According to r2SCAN meta-GGA, cubic perovskite CaNiH$_3$ has a bulk modulus B of 101 GPa. At the r2SCAN meta-GGA level, PbEr2S4 (Pnma) shows a shear modulus of elasticity of 30.6 GPa, an elastic modulus of 78.4 GPa, a Poisson's ratio ν of 0.28, a density of 6.59 g/cm3, a K of 59.3 GPa and a universal anisotropy index (5G_V/G$_R$ + K$_V$/K$_R$ − 6) of 0.53. In experiments on PbEr2S4 (orthorhombic, Cmc21), the density is 6.616 g/cm³ (X-ray density).